Calculated properties

crystal, symmetry, case, method, theoretical band-gap energy [eV]
LiMgF3, Pm-3m, -, GW (G0W0@PBE), 9.95
cubic lead(II) titanate, -, under 4 GPa pressure, HSE06 hybrid DFT, 2.64